Calculated properties

Within r2SCAN+rVV10 with HSE06 band edges, Fm-3m NiSi2(110) on F-43m BN(100), fit 2 (remark: this method failed a lab check: a barrier's change between two metals on one substrate) is found to have a Schottky barrier Φ_n of 3.60 eV and a Schottky barrier Φ_p of 2.19 eV.
the VS₂/monolayer MoTe₂ junction was studied in r2SCAN+rVV10 with HSE06 band edges (remark: this method failed a lab check: a barrier's change between two contacts, against spectra), where its Schottky barrier Φ_n equals 1.31 eV and its Schottky barrier Φ_p equals 0.0638 eV.
Within r2SCAN with HSE06 band edges, the Mo/BeTe(001) contact (remark: this method failed a lab check: a barrier's change between two contacts on one III–V crystal; this method failed a lab check: a barrier's change between two nitrides or other such compounds on Si or Ge) is found to have a Schottky barrier Φ_n of 2.38 eV and a Schottky barrier Φ_p of 0.0259 eV.
Au(001) deposited on Sr-ended orthorhombic perovskite-structured SrHfO₃(101) was studied in r2SCAN+rVV10 with HSE06 band edges, where its Schottky barrier Φ_n equals 3.14 eV.
the Pb(100)/monolayer MoTe₂ junction was studied in r2SCAN+rVV10 with HSE06 band edges (remark: this method failed a lab check: a barrier's change between two contacts, against spectra), where its Schottky barrier Φ_n equals 0.453 eV and its Schottky barrier Φ_p equals 0.922 eV.
Mo(110) on YAlO3(001) (orthorhombic perovskite structure) was studied in r2SCAN+rVV10 with HSE06 band edges, where its Schottky barrier Φ_n equals 3.03 eV.
a HoHg(111) contact to hexagonal BN(0001) was studied in r2SCAN+rVV10 with HSE06 band edges (remark: this method failed a lab check: a barrier's change between two metals on one substrate; 4f levels left out), where its Schottky barrier Φ_n equals 0.699 eV and its Schottky barrier Φ_p equals 4.82 eV.
Within r2SCAN with HSE06 band edges, the RuO₂/ZnTe(001) contact (remark: this method failed a lab check: a barrier's change between two contacts on one III–V crystal; this method failed a lab check: a barrier's change between two nitrides or other such compounds on Si or Ge) is found to have a Schottky barrier Φ_n of 1.92 eV and a Schottky barrier Φ_p of 0.0352 eV.
Within r2SCAN+rVV10 with HSE06 band edges, a TiN(100) contact to BaGeF₆(112̄0) (remark: this method failed a lab check: a barrier's change between two metals on one substrate) is found to have a Schottky barrier Φ_n of 0.711 eV and a Schottky barrier Φ_p of 7.84 eV.
an Au(111) contact to NdAlO₃(0001), coincidence cell 4 was studied in r2SCAN+rVV10 with HSE06 band edges (remark: this method failed a lab check: a barrier's change between two metals on one substrate; 4f levels left out), where its Schottky barrier Φ_n equals 2.15 eV and its Schottky barrier Φ_p equals 3.53 eV.
Within r2SCAN+rVV10 with HSE06 band edges, a Pd₇Se₄(100) contact to MgS(100) (remark: this method failed a lab check: a barrier's change between two metals on one substrate) is found to have a Schottky barrier Φ_n of 1.53 eV and a Schottky barrier Φ_p of 2.30 eV.
Within r2SCAN+rVV10 with HSE06 band edges, a ZrN(100) contact to GaF₃(112̄0) (remark: this method failed a lab check: a barrier's change between two metals on one substrate) is found to have a Schottky barrier Φ_n of 0.284 eV and a Schottky barrier Φ_p of 7.48 eV.
a NiB(111) contact to AlN(101̄0) was studied in r2SCAN+rVV10 with HSE06 band edges (remark: this method failed a lab check: a barrier's change between two metals on one substrate), where its Schottky barrier Φ_n equals 2.87 eV and its Schottky barrier Φ_p equals 2.77 eV.
Within r2SCAN with hybrid band edges, the amorphous Al₀.₅Si₀.₅O₁.₀₇N₀.₄₆/4H-SiC insulator-semiconductor interface (remark: a learned potential made the glass; this method failed a lab check: barrier for electrons) is found to have a conduction band offset ΔE_c (positive if lower in the semiconductor) of 1.51 eV.
a Cu(111) contact to MgO₂H₂(0001) was studied in r2SCAN+rVV10 with HSE06 band edges (remark: this method failed a lab check: a barrier's change between two metals on one substrate), where its Schottky barrier Φ_n equals 4.67 eV and its Schottky barrier Φ_p equals 1.87 eV.
Within r2SCAN+rVV10 with HSE06 band edges, I41/amd YSi2(001) on Fm-3m CaS(100), fit 2 (remark: this method failed a lab check: a barrier's change between two metals on one substrate) is found to have a Schottky barrier Φ_n of 1.52 eV and a Schottky barrier Φ_p of 1.87 eV.
Within r2SCAN+rVV10 with HSE06 band edges, a Ni₃N(112̄1) contact to In₄Sn₃O₁₂(001) (remark: this method failed a lab check: a barrier's change between two metals on one substrate) is found to have a Schottky barrier Φ_n of -0.383 eV and a Schottky barrier Φ_p of 3.16 eV.
a Ti₅Si₃(101̄0) contact to In₂O₃(110) was studied in r2SCAN+rVV10 with HSE06 band edges (remark: this method failed a lab check: a barrier's change between two metals on one substrate), where its Schottky barrier Φ_n equals -0.538 eV and its Schottky barrier Φ_p equals 3.14 eV.
Within r2SCAN+rVV10 with HSE06 band edges, Fm-3m TiN(100) on P21/m ZrSe3(001) (remark: this method failed a lab check: a barrier's change between two metals on one substrate) is found to have a Schottky barrier Φ_n of 0.314 eV and a Schottky barrier Φ_p of 0.633 eV.
Within r2SCAN+rVV10 with HSE06 band edges, the RuAl(110)/monolayer Sb₂Te₃ junction (remark: the sheet didn't stay whole; this method failed a lab check: a barrier's change between two contacts, against spectra) is found to have a Schottky barrier Φ_n of -0.132 eV and a Schottky barrier Φ_p of 0.866 eV.
Within r2SCAN+rVV10 with HSE06 band edges, a CoGa(111) contact to hexagonal BN(0001) (remark: this method failed a lab check: a barrier's change between two metals on one substrate) is found to have a Schottky barrier Φ_n of 2.32 eV and a Schottky barrier Φ_p of 3.20 eV.
a Hf(0001) contact to hexagonal GaN(112̄0), coincidence cell 4 was studied in r2SCAN+rVV10 with HSE06 band edges (remark: this method failed a lab check: a barrier's change between two metals on one substrate), where its Schottky barrier Φ_n equals 0.558 eV and its Schottky barrier Φ_p equals 2.64 eV.
Within r2SCAN+rVV10 with HSE06 band edges, a hexagonal Co(0001) contact to rhombohedral MoS₂(0001) (remark: this method failed a lab check: a barrier's change between two metals on one substrate) is found to have a Schottky barrier Φ_n of 0.581 eV and a Schottky barrier Φ_p of 0.830 eV. Experiment gives Co on MoS2 a Schottky barrier for electrons of 38 meV, or 0.038 eV (monolayer, flatband barrier, direct contact without hBN).
Within r2SCAN with HSE06 band edges, the AuGa₂/In₂AsP(110) contact (remark: this method failed a lab check: a barrier's change between two contacts on one III–V crystal; this method failed a lab check: a barrier's change between two nitrides or other such compounds on Si or Ge) is found to have a Schottky barrier Φ_n of 0.00813 eV and a Schottky barrier Φ_p of 0.743 eV.